Calculated properties

carbon-doped oxide (SiCOH) with one CH3 per Si (amorphous Si22C22O33H66 model), reaction Si-CH3 + HBr → Si-Br + CH4 of one molecule with one Si-CH3 bond, at the top of the barrier for cleaving one typical 1.84 Å bond between the attacked Si center with 3 O and 1 C ligands and a leaving C connected to 3 H and 1 Si at 109, 112 and 112 degrees to that bond; r2SCAN+rVV10 (remark: the glass is a bond-switching model); magnitude of the imaginary frequency with all other glass atoms fixed 147 cm-1; distance of the departing carbon atom from the attacked silicon atom 2.34 Å; Si(attacked)–Br(molecule) distance 2.99 Å; interatomic distance between the reacting molecule's Br and the migrating H 2.14 Å; distance between the leaving-group carbon and the transferring hydrogen 1.17 Å
borosilicate glass (Si30B8O72 model, Si:B = 15:4), reaction B-O + H2 → B-H + H-O of one molecule with one B-O bond, a single B–O bond of 1.37 Å picked for a low-lying TS, where the attacked B has 3 O neighbours and the leaving O has 1 B and 1 Si, inclined at 124° to the bond, at the TS; r2SCAN+rVV10 (remark: the glass is a bond-switching model); magnitude of the imaginary frequency with all other glass atoms fixed 1258 cm-1; distance of the departing oxygen atom from the attacked boron atom 1.63 Å; distance between the attacked B and the attacking H of the molecule 1.37 Å; distance d(H–H) between the molecule's attacking atom and the atom being transferred 1.05 Å; distance between the leaving-group oxygen and the transferring hydrogen 1.22 Å
amorphous SnO2, reaction Sn-O + H2O → Sn-OH + H-O of one molecule with one Sn-O bond, at one 2.22 Å bond picked as typical, with the attacked Sn bonded to 7 O, and the leaving O to 3 Sn at angles of 113° and 139° to the bond, at the transition state; r2SCAN+rVV10 (remark: a learned potential made the glass; the attacked bond doesn't fully break); magnitude of the imaginary frequency with all other glass atoms fixed 648 cm-1; distance of the departing oxygen atom from the attacked tin atom 3.13 Å; Sn(attacked)–O(molecule) distance 2.07 Å; interatomic distance between the reacting molecule's O and the migrating H 2.10 Å; distance between the leaving-group oxygen and the transferring hydrogen 0.96 Å
borophosphosilicate glass (BPSG) with 3 B and 2 P atoms per 14 Si atoms (Si28B6P4O75 cell), reaction Si-O + H2S → Si-SH + H-O of one molecule with one Si-O bond, at one 1.6 Å bond picked for a low product, with the attacked Si bonded to 4 O, and the leaving O to 1 B and 1 Si at an angle of 140° to the bond, at the transition state; r2SCAN+rVV10 (remark: the glass is a bond-switching model); magnitude of the imaginary frequency with all other glass atoms fixed 343 cm-1; distance of the departing oxygen atom from the attacked silicon atom 1.86 Å; Si(attacked)–S(molecule) distance 2.55 Å; interatomic distance between the reacting molecule's S and the migrating H 1.66 Å; distance between the leaving-group oxygen and the transferring hydrogen 1.14 Å